{"formula": "SrTiO3 crystallized in a perovskite lattice", "case": "stress-free, space group Cc, pseudocubic axes a ≤ b ≤ c", "xc": "r²SCAN+rVV10", "remark": "not checked against measurements; functionals disagree on whether it's polar; its symmetry isn't settled; omits the quantum motion that keeps real SrTiO3 non-polar", "mean polar displacement of Ti along a [Å]": 0.034, "mean polar displacement of Ti along b [Å]": 0.033, "mean polar displacement of Ti along c [Å]": 0.033}
{"formula": "defective SrTiO3 in the perovskite structure with 1 Sr vacancy and 1 Ti-site W per 8 f.u.", "case": "lowest arrangement found, stress-free, space group R3, pseudocubic axes a ≤ b ≤ c", "xc": "DFT (LDA)", "remark": "not checked against measurements; omits the quantum motion that keeps real SrTiO3 non-polar; includes local shifts around the defects", "mean polar displacement of Ti along a [Å]": 0.050, "mean polar displacement of Ti along b [Å]": 0.050, "mean polar displacement of Ti along c [Å]": 0.050}
{"formula": "rutile-phase TiO2 containing 1 Lu and 1 Ta in place of Ti atoms per 8 formula units", "case": "most stable ordering identified (Cm), optimized at zero stress, undistorted rutile axes labeled so that a ≤ b", "xc": "DFT (PBEsol)", "remark": "not checked against measurements; its symmetry isn't settled; undoped rutile TiO2 comes out much too soft; includes local shifts around the defects", "mean polar displacement of Ti along a [Å]": 0.029, "mean polar displacement of Ti along b [Å]": 0.029, "mean polar displacement of Ti along c [Å]": 0.001}
{"formula": "rutile TiO2 with 2 Sc for Ti and 2 interstitial Li in 8 formula units", "case": "lowest arrangement found, stress-free, space group C2, the ideal rutile cell's axes a ≤ b", "xc": "DFT (LDA)", "remark": "not checked against measurements; undoped rutile TiO2 comes out much too soft; includes local shifts around the defects", "mean polar displacement of Ti along a [Å]": 0.000, "mean polar displacement of Ti along b [Å]": 0.000, "mean polar displacement of Ti along c [Å]": 0.037}
{"formula": "rutile-phase TiO2 containing 1 Be and 2 Ta in place of Ti atoms per 8 formula units", "case": "most stable ordering identified (Cm), optimized at zero stress, undistorted rutile axes labeled so that a ≤ b", "xc": "DFT (PBEsol)", "remark": "not checked against measurements; the rutile cell is partly reconstructed; undoped rutile TiO2 comes out much too soft; includes local shifts around the defects", "mean polar displacement of Ti along a [Å]": 0.026, "mean polar displacement of Ti along b [Å]": 0.028, "mean polar displacement of Ti along c [Å]": 0.000}
{"formula": "rutile TiO2 with 2 Ga_Ti and 1 V_O per 8-f.u. cell", "case": "most stable structure found, P1 symmetry, (110) film epitaxially constrained to RuO2, axes referred to ideal rutile with a ≤ b", "xc": "DFT (PBEsol)", "remark": "not checked against measurements; for one orientation of the dopants; undoped rutile TiO2 comes out much too soft; includes local shifts around the defects", "mean polar displacement of Ti along a [Å]": 0.110, "mean polar displacement of Ti along b [Å]": 0.071, "mean polar displacement of Ti along c [Å]": 0.084}
{"formula": "(La, Al) co-substituted perovskite CaTiO3 (1 La on Ca sites and 1 Al on Ti sites per 8 formula units)", "case": "single SQS, zero stress, space group P1, pseudocubic axes with a ≤ b ≤ c", "xc": "r²SCAN+rVV10", "remark": "not checked against measurements; includes local shifts around the defects", "mean polar displacement of Ti along a [Å]": 0.001, "mean polar displacement of Ti along b [Å]": 0.004, "mean polar displacement of Ti along c [Å]": 0.014}
{"formula": "rutile TiO2", "case": "(101) film clamped to the lattice of WO2, space group P1, the ideal rutile cell's axes", "xc": "r²SCAN+rVV10", "remark": "not checked against measurements; undoped rutile TiO2 comes out much too soft", "mean polar displacement of Ti along a [Å]": 0.002, "mean polar displacement of Ti along b [Å]": 0.000, "mean polar displacement of Ti along c [Å]": 0.003, "ionic polarization from formal charges [μC/cm²]": 0.6}